| compound | space group | case | method | remark | result |
|---|---|---|---|---|---|
| Ge$_{6}$Si$_{5}$C$_{3}$ | Cm | neutral vacancy on the carbon sublattice (next to 1 Ge and 3 Si), 28-atom simulation cell | GFN1-xTB (tight binding) | - | density of states N(E) averaged over approximately E$_{F}$ ± 0.4 eV 0.199 states/eV per atom |
| In$_{5}$GaP$_{4}$As$_{2}$ | P3m1 | neutral arsenic on the phosphorus site (site 2 of 4), 36-atom simulation cell | r2SCAN0 | - | calculated largest eigenvalue gap in the neighborhood of the Fermi level 1.873 eV; calculated energy of the lowest unoccupied state relative to the highest occupied state 1.873 eV |
| intermetallic Ti$_{2}$PtCuAl$_{2}$(11$\bar{2}$0) surface | P$\bar{6}$m2 | 8.7 Å thick film | HSE06 | - | vacuum work function 4.74 eV |
| intermetallic Co$_{3}$CuAl$_{2}$(110) surface | P4mm | 3.9 Å thick film | GGA-PBEsol | - | E$_{surf}$ 1.98 J m-2 |
| ordered Ba$_{0.75}$Sr$_{0.25}$(100) surface | C2/m | 9.2 Å thick film | r²SCAN | - | density of states N(E) averaged over approximately E$_{F}$ ± 0.2 eV 1.404 states/eV per atom |
| Mg14YMn | P-6m2, hexagonal | neutral Mg vacancy (VMg) (next to 10 Mg and 2 Y), 32-atom cell | r²SCAN | - | density of states N(E) averaged over approximately E$_{F}$ ± 0.4 eV 0.500 states/eV per atom; near-E$_{F}$ spin polarization -7.26 %; M$_{tot}$ per cell 8.97 μB; highest spin magnetic moment among all atomic sites 4.140 μB |
| In$_{2}$AlN$_{2}$As | Imm2 | - | HSE06 | doubtful: it includes the strain energy of another functional's geometry | E$_{f}$ -0.26 eV atom⁻¹ |
| intermetallic MoPd$_{7}$(100) surface | I4/mmm | 7.8 Å thick film | GGA-PBEsol | - | E$_{surf}$ 2.07 J m-2 |
| Ba$_{2}$SrTiAl$_{2}$O$_{9}$ | P$\bar{3}$m1 | - | MS2 | doubtful: the average over energy may be far from the value at the Fermi level itself, and can even change the other way | density of states N(E) averaged over approximately E$_{F}$ ± 0.4 eV 0.663 states/eV per atom |
| MgHg$_{3}$Zn$_{2}$S$_{6}$ (magnesium mercury zinc sulfide) | Cm | neutral mercury on the zinc site (site 2 of 2), 36-atom host supercell, chemical potentials taken from the elemental phases | HSE06 | - | defect formation energy 1.40 eV |
| ScFeC$_{2}$ (scandium iron carbide) | P4/nmm | - | HSE06 | - | density of states N(E) averaged over approximately E$_{F}$ ± 0.4 eV 0.254 states/eV per atom; near-E$_{F}$ spin polarization -9.02 %; highest spin magnetic moment among all atomic sites 1.999 μB |
| intermetallic NbMo$_{3}$(0001) surface | R$\bar{3}$m | 4.6 Å thick film | optB88-vdW | - | density of states N(E) averaged over approximately E$_{F}$ ± 0.2 eV 1.216 states/eV per atom |
| Co$_{9}$PdB$_{4}$P$_{2}$ | C2/m | dopants far apart | SOGGA | doubtful: it includes the strain energy of another functional's geometry | energy change ΔE on forming the pair from isolated defects -0.263 eV |
| Rb$_{3}$NiO$_{2}$ (rubidium nickel oxide) | - | film with its surfaces parallel to the (100) planes, approximately 9 Å thick, with Na on the outermost Rb sites | r²SCAN | - | highest spin magnetic moment among all atomic sites 1.086 μB |
| Ta2WAl | P4/mmm | - | GGA-PBEsol | - | c$_{33}$ 316.7 GPa; c$_{44}$ 114.3 GPa; Poisson's ratio (Voigt–Reuss–Hill average) 0.306; speed of sound (longitudinal, polycrystalline) 4.802 km/s; isotropic aggregate V$_{S}$ 2.537 km/s; Debye temperature (elastic) 331.5 K |
| intermetallic MgZrIrIn | F$\bar{4}$3m | cadmium dopant on an indium site, on 1 of 8 sublattice sites | HSE06 | doubtful: the k-mesh, or the interpolation on it, may be too coarse | calculated largest eigenvalue gap in the neighborhood of the Fermi level 0.959 eV |
| CdIn$_{4}$P$_{4}$Se(11$\bar{2}$0) surface | R3m | 4.2 Å thick film | HSE06 | - | calculated minimum direct band gap 2.507 eV |
| ordered Hg$_{0.5}$Zn$_{0.5}$Se$_{0.5}$Te$_{0.5}$ | Pmn2$_{1}$ | - | GGA-PBEsol | - | Debye temperature (elastic) 181.0 K |
| intermetallic BaPdSn(001) surface | P2$_{1}$3 | 10.6 Å thick film | r²SCAN | - | density of states N(E) averaged over approximately E$_{F}$ ± 0.2 eV 0.588 states/eV per atom |
| AgNCO | P21/m | Se substituting for Ag, 1 in 8 | TASK | - | M$_{tot}$ per cell 0.998 μB; highest spin magnetic moment among all atomic sites 0.423 μB |
| FeNiB (iron nickel boride) | Ima2 | - | PET-OMat-S (machine-learned potential) | - | Debye temperature (elastic) 562.3 K |
| In2GaPSb2 | P3m1 | (11-20) surface, 8.7 Å film | TASK | - | electron affinity (EA) 3.41 eV |
| δ-NbNi$_{3}$(001) surface | - | 9.0 Å thick film | SevenNet-l3i5 (machine-learned potential) | - | E$_{surf}$ 2.18 J m-2 |
| intermetallic EuAg$_{4}$In$_{8}$ | C2/m | neutral vacancy on the indium sublattice (site 2 of 4), 26-atom simulation cell | GGA-PBEsol | - | average nearest-neighbor outward relaxation at the defect site -0.072 angstrom; maximum change in position of a host atom 0.609 angstrom |
| intermetallic CaLa$_{4}$Zn$_{5}$(110) surface | P4/mmm | 10.4 Å thick film | r²SCAN | - | E$_{surf}$ 0.80 J m-2 |
| NaTl$_{2}$AlF$_{6}$ (sodium thallium aluminum fluoride) | Fm$\bar{3}$m | (110) slab, 5.9 Å thick film | HSEsol+SOC | doubtful: it includes the strain energy of another functional's geometry | E$_{surf}$ 0.33 J m-2 |
| MnPd2Pt2Zn3 | Pmmm | - | GGA-PBEsol | - | magnetic moment per atom 0.57 Bohr magnetons per atom |
| intermetallic RhPdNiAl(110) surface | F$\bar{4}$3m | 6.3 Å thick film | HSE06 | doubtful | vacuum work function 4.56 eV |
| Zr$_{2}$O (zirconium oxide) | P$\bar{3}$1m | - | HISS | - | density of states N(E) averaged over approximately E$_{F}$ ± 0.4 eV 0.255 states/eV per atom |
| TiMo6Al | C2/m | neutral C interstitial, 24-atom cell | r²SCAN | - | density of states N(E) averaged over approximately E$_{F}$ ± 0.4 eV 0.618 states/eV per atom |
| intermetallic Zr$_{2}$Pt$_{2}$GaBi | I$\bar{4}$2d | - | GGA-PBEsol | - | orientationally averaged effective hole mass (harmonic average) 0.506 m_0; shear modulus (VRH average) 57.68 GPa; Young's modulus (Voigt–Reuss–Hill average) 151.9 GPa; c$_{11}$ 201.8 GPa; c$_{12}$ 107.7 GPa |
| intermetallic TaRu$_{3}$ | P6$_{3}$/mmc | neutral vacancy on the tantalum sublattice, 24-atom simulation cell | HISS | - | density of states N(E) averaged over approximately E$_{F}$ ± 0.4 eV 0.779 states/eV per atom |